DFT results

r2SCAN+rVV10 gives a freestanding Hf₀.₅Zr₀.₅O₂ membrane with (101) faces and 6 cation layers, derived from the tetragonal P42/nmc polymorph (indexed on a 3.6 × 3.6 × 5.2 Å cell, Hf and Zr in alternate planes, with 2 H2O taken up on each face, doped with 1 La for Hf and 1 interstitial H per 45 Å² cell, dopants in the middle layers) (remark: not checked against measurements; sensitive to the arrangement of H) an average change in bond vectors upon doping, cation layer 1 counted from the side whose vacuum level is higher before doping of 0.09 Å, an average change in bond vectors upon doping, cation layer 2 counted from the side whose vacuum level is higher before doping of 0.17 Å, an average change in bond vectors upon doping, cation layer 3 counted from the side whose vacuum level is higher before doping of 0.25 Å, an average change in bond vectors upon doping, cation layer 4 counted from the side whose vacuum level is higher before doping of 0.39 Å, an average change in bond vectors upon doping, cation layer 5 counted from the side whose vacuum level is higher before doping of 0.17 Å and an average change in bond vectors upon doping, cation layer 6 counted from the side whose vacuum level is higher before doping of 0.12 Å.

r2SCAN+rVV10 predicts that a free-standing (110) film of 6 cation layers cut from rutile (P42/mnm) TiO2 (2×1 cell, bare, doped with 1 Si for Ti per 38 Å² cell, dopants in the outermost cation layer) (remark: not checked against measurements) has an average bond-vector distortion on doping, cation layer 1 counted from the dopant side of 0.16 Å, an average bond-vector distortion on doping, cation layer 2 counted from the dopant side of 0.03 Å, an average bond-vector distortion on doping, cation layer 3 counted from the dopant side of 0.01 Å, an average bond-vector distortion on doping, cation layer 4 counted from the dopant side of 0.00 Å, an average bond-vector distortion on doping, cation layer 5 counted from the dopant side of 0.00 Å and an average bond-vector distortion on doping, cation layer 6 counted from the dopant side of 0.00 Å.

r2SCAN+rVV10 gives a free-standing (101) film of 6 cation layers cut from tetragonal (P42/nmc) HfO2 (indexed on a 3.6 × 3.6 × 5.2 Å cell, bare, doped with 2 Al for Hf and 1 O vacancy per 45 Å² cell, dopants in the middle layers) (remark: not checked against measurements; the doped film is only metastable) an average bond-vector distortion on doping, cation layer 1 from the surface, two-face average of 0.10 Å, an average bond-vector distortion on doping, cation layer 2 from the surface, two-face average of 0.18 Å and an average bond-vector distortion on doping, cation layer 3 from the surface, two-face average of 0.44 Å.

r2SCAN+rVV10 gives a free-standing (-111) film of 6 cation layers cut from monoclinic (P21/c) Hf0.5Zr0.5O2 (Hf and Zr in alternate planes, bare, doped with 1 Ce for Hf per 44 Å² cell, dopants in the second cation layer) (remark: not checked against measurements) an average bond-vector distortion on doping, cation layer 1 counted from the dopant side of 0.05 Å, an average bond-vector distortion on doping, cation layer 2 counted from the dopant side of 0.11 Å, an average bond-vector distortion on doping, cation layer 3 counted from the dopant side of 0.03 Å, an average bond-vector distortion on doping, cation layer 4 counted from the dopant side of 0.01 Å, an average bond-vector distortion on doping, cation layer 5 counted from the dopant side of 0.00 Å and an average bond-vector distortion on doping, cation layer 6 counted from the dopant side of 0.00 Å.

r2SCAN+rVV10 predicts that an unsupported 6-cation-layer ZrO₂ (1̄11) slab cleaved from the monoclinic P21/c phase (2 × 1 lateral supercell, no passivation, La_Zr ×2 and V_O ×1 per 89 Å² cell, dopants in the mid-slab layers) (remark: not checked against measurements) has an average bond-vector distortion on doping, cation layer 1 from the surface, two-face average of 0.02 Å, an average bond-vector distortion on doping, cation layer 2 from the surface, two-face average of 0.06 Å and an average bond-vector distortion on doping, cation layer 3 from the surface, two-face average of 0.21 Å.

r2SCAN+rVV10 predicts that a free-standing (111) film of 6 cation layers cut from monoclinic (P21/c) HfO2 (bare, doped with 1 Ti for Hf per 49 Å² cell, dopants in the middle layers) (remark: not checked against measurements) has an average bond-vector distortion on doping, cation layer 1 from the surface, two-face average of 0.01 Å, an average bond-vector distortion on doping, cation layer 2 from the surface, two-face average of 0.03 Å and an average bond-vector distortion on doping, cation layer 3 from the surface, two-face average of 0.05 Å.

r2SCAN+rVV10 gives an unsupported 6-cation-layer ZrO₂ (001) slab cleaved from the monoclinic P21/c phase (2 × 1 lateral supercell, no passivation, Ga_Zr ×2 and V_O ×1 per 54 Å² cell, dopants in the mid-slab layers) (remark: not checked against measurements; the doped film is only metastable) an average bond-vector distortion on doping, cation layer 1 from the surface, two-face average of 0.14 Å, an average bond-vector distortion on doping, cation layer 2 from the surface, two-face average of 0.19 Å and an average bond-vector distortion on doping, cation layer 3 from the surface, two-face average of 0.43 Å.

r2SCAN+rVV10 predicts that a freestanding HfO₂ membrane with (101) faces and 6 cation layers, derived from the tetragonal P42/nmc polymorph (indexed on a 3.6 × 3.6 × 5.2 Å cell, with 2 H2O taken up on each face, doped with 1 Si for Hf per 45 Å² cell, dopants in the second cation layer at the face with the lower vacuum level before doping) (remark: not checked against measurements; sensitive to the arrangement of H) has an average change in bond vectors upon doping, cation layer 1 counted from the side whose vacuum level is higher before doping of 0.06 Å, an average change in bond vectors upon doping, cation layer 2 counted from the side whose vacuum level is higher before doping of 0.13 Å, an average change in bond vectors upon doping, cation layer 3 counted from the side whose vacuum level is higher before doping of 0.20 Å, an average change in bond vectors upon doping, cation layer 4 counted from the side whose vacuum level is higher before doping of 0.23 Å, an average change in bond vectors upon doping, cation layer 5 counted from the side whose vacuum level is higher before doping of 0.43 Å and an average change in bond vectors upon doping, cation layer 6 counted from the side whose vacuum level is higher before doping of 0.74 Å.